DFT results

orthorhombic MgSiN₂, silicon-site boron, 1/8 substitution / LDA (remark: doubtful: the moment doesn't fit the electron count, so bands are partly filled on this k-mesh) / calculated maximum bandgap in the neighbourhood of the Fermi energy 3.942 eV / calculated E_LUMO − E_HOMO 0.000 eV; vs lab value: undoped MgSiN2 (Pna21): band gap 5.6 eV (X-ray emission and absorption)